1. SnSe (dopant: Tl, doping density: 10^19.3/cm³, growth: 300 °C at anion share 1): VASP (PBEsol) base-10 logarithm of the hole concentration per cm³ 19.61, acceptor binding energy 0.00121 eV, chemical-potential supersaturation -0.419 eV
2. MoS2, doped with 10^20.6 cm⁻³ Nb, grown at 900 °C with anion share 0.8: our DFT code (r2SCAN) base-10 logarithm of the hole concentration per cm³ 20.60, acceptor binding energy 0.0980 eV, chemical-potential supersaturation -0.105 eV
3. GaSb with 40% AlSb, doped with 10^18.2 cm⁻³ Be, grown at 400 °C with anion share 0.6 and 10^−3 bar of hydrogen, annealed at 350 °C: HSE (33% exact exchange) defect energies in mass action base-10 logarithm of the hole concentration per cm³ 18.20, chemical-potential supersaturation -0.154 eV
4. CdTe with 40% ZnTe, doped with 10^17.75 cm⁻³ Li, grown at 1000 °C with anion share 1: our DFT code (r2SCAN) base-10 logarithm of the hole concentration per cm³ 19.27, log₁₀ solid solubility (cm⁻³) 21.09, chemical-potential supersaturation -1.04 eV
5. SnS:Na (N_Na = 10^18.8 cm⁻³, T_growth = 300 °C, anion share = 0.7): our DFT code (r2SCAN) base-10 logarithm of the hole concentration per cm³ 19.22, acceptor binding energy 0.00141 eV, log₁₀ solid solubility (cm⁻³) 20.11, chemical-potential supersaturation -0.297 eV
6. 10^15.3 cm⁻³ In-doped silicon grown at a temperature of 1100 °C: HSE (25% exact exchange in Si, 33% in Ge) defect energies with mass action base-10 logarithm of the hole concentration per cm³ 15.28
7. ZnTe grown in a hydrogen ambient (10^0 bar, 750 °C, anion share 0.5) with P at a doping level of 10^16.8 cm⁻³ and given a post-growth anneal at 400 °C: VASP (PBEsol with hybrid band edges) base-10 logarithm of the hole concentration per cm³ 16.83, log10 of the number of compensating elementary charges per cm³ 12.39, chemical-potential supersaturation -0.675 eV
8. WS2, doped with 10^20.7 cm⁻³ Ta, grown at 1000 °C with anion share 0.5: VASP (PBEsol with hybrid band edges) base-10 logarithm of the hole concentration per cm³ 20.70, chemical-potential supersaturation 0.147 eV
9. GaAs:Zn (N_Zn = 10^18.3 cm⁻³, T_growth = 800 °C, anion share = 0.94): VASP (PBEsol with hybrid band edges) base-10 logarithm of the hole concentration per cm³ 18.27, log₁₀ solid solubility (cm⁻³) 20.03, chemical-potential supersaturation -0.743 eV
10. (Zn, Te)-codoped GaSb (10^19.65 and 10^17.55 cm⁻³, respectively) grown at 525 °C with anion share 1 under a hydrogen partial pressure of 10^−1 bar and post-annealed at 400 °C: VASP (PBEsol with hybrid band edges) base-10 logarithm of the hole concentration per cm³ 19.65, log10 of the number of compensating elementary charges per cm³ 17.23, log₁₀ solid solubility (cm⁻³) 20.35, chemical-potential supersaturation -0.257 eV
11. GaAs–GaP alloy (50% GaP) doped with Mg to 10^18.5 cm⁻³, grown at 1000 °C, anion share 0.85 and a hydrogen partial pressure of 10^−2 bar, with a post-growth anneal at 500 °C: VASP (PBEsol with hybrid band edges) base-10 logarithm of the hole concentration per cm³ 18.46, log₁₀ solid solubility (cm⁻³) 18.79, chemical-potential supersaturation -0.144 eV
12. ZnTe, doped with 10^18 cm⁻³ Ag, grown at 1000 °C with anion share 0.4: VASP (PBEsol) base-10 logarithm of the hole concentration per cm³ 18.75, log₁₀ solid solubility (cm⁻³) 19.84, chemical-potential supersaturation -0.689 eV
13. GaAs, doped with 10^18.1 cm⁻³ Zn, grown at 875 °C with anion share 0.5: VASP (PBEsol with hybrid band edges) base-10 logarithm of the hole concentration per cm³ 18.04, log10 of the number of compensating elementary charges per cm³ 14.8, chemical-potential supersaturation -0.898 eV
14. beryllium-doped AlSb containing 45 mol% AlAs, with a dopant concentration of 10^17.4 cm⁻³, grown at 900 °C and anion share 0.5: our DFT code (r2SCAN) base-10 logarithm of the hole concentration per cm³ 17.34, log10 of the number of compensating elementary charges per cm³ 12.81, log₁₀ solid solubility (cm⁻³) 19.81, chemical-potential supersaturation -0.952 eV
15. 4H-SiC with aluminum and tin doping concentrations of 10^20 and 10^17.2 cm^-3, respectively, grown at 1950 °C, an anion share of 0.5 and a hydrogen pressure of 10^−1 bar: our DFT code (r2SCAN) (remark: hydrogen from H2 or its compound with the anion, whichever gives it the lower chemical potential) base-10 logarithm of the hole concentration per cm³ 19.40, acceptor binding energy 0.160 eV, log10 of the number of compensating elementary charges per cm³ 15.71, chemical-potential supersaturation 0.340 eV
16. 10^19.55 cm⁻³ B-doped silicon grown at a temperature of 1200 °C: VASP (PBEsol) base-10 logarithm of the hole concentration per cm³ 19.55, acceptor binding energy 0.0263 eV, log₁₀ solid solubility (cm⁻³) 20.22, chemical-potential supersaturation -0.237 eV
17. 4H-SiC, doped with 10^18.35 cm⁻³ Al, grown at 1600 °C with anion share 1 and 10^−4 bar of hydrogen, annealed at 1600 °C: our DFT code (r2SCAN) (remark: hydrogen from H2 or its compound with the anion, whichever gives it the lower chemical potential) base-10 logarithm of the hole concentration per cm³ 17.71, log₁₀ solid solubility (cm⁻³) 20.07, chemical-potential supersaturation -1.19 eV
18. Ge, doped with 10^20.42 cm⁻³ Ga, grown at 700 °C: VASP (PBEsol) base-10 logarithm of the hole concentration per cm³ 20.42, log₁₀ solid solubility (cm⁻³) 20.83
19. CuGaSe2 doped to 10^16.2 cm⁻³ with cadmium and prepared at a growth temperature of 525 °C, a copper share of 1 and an anion share of 0: our DFT code (r2SCAN) base-10 logarithm of the hole concentration per cm³ 20.12, acceptor binding energy 0.0408 eV, log10 of the number of compensating elementary charges per cm³ 19.14, chemical-potential supersaturation -0.738 eV
20. ZnSe–ZnS alloy (38% ZnS) doped with N to 10^15.6 cm⁻³, grown at 600 °C, anion share 0.35 and a hydrogen partial pressure of 10^0 bar, with a post-growth anneal at 600 °C: our DFT code (r2SCAN) (remark: hydrogen from H2 or its compound with the anion, whichever gives it the lower chemical potential) base-10 logarithm of the hole concentration per cm³ 15.59, chemical-potential supersaturation -0.165 eV
21. ZnTe with 5% MgTe, doped with 10^17.1 cm⁻³ P, grown at 700 °C with anion share 1: VASP (PBEsol with hybrid band edges) base-10 logarithm of the hole concentration per cm³ 17.07, log10 of the number of compensating elementary charges per cm³ 13.52, chemical-potential supersaturation -0.174 eV
22. CuI:S (N_S = 10^16 cm⁻³, T_growth = 350 °C, anion share = 0.7): VASP (PBEsol with hybrid band edges) base-10 logarithm of the hole concentration per cm³ 19.07, acceptor binding energy 0.327 eV, log10 of the number of compensating elementary charges per cm³ 18.17, log₁₀ solid solubility (cm⁻³) 18.22, chemical-potential supersaturation -0.140 eV
23. WS2 with 25% MoS2, doped with 10^19 cm⁻³ Ta, grown at 900 °C with anion share 0.6: VASP (PBEsol with hybrid band edges) base-10 logarithm of the hole concentration per cm³ 17.66, log₁₀ solid solubility (cm⁻³) 20.53, chemical-potential supersaturation -0.800 eV
24. beryllium-doped GaAs containing 5 mol% GaP, with a dopant concentration of 10^16.87 cm⁻³, grown at 720 °C and anion share 0.4: HSE (33% exact exchange) defect energies in mass action base-10 logarithm of the hole concentration per cm³ 16.85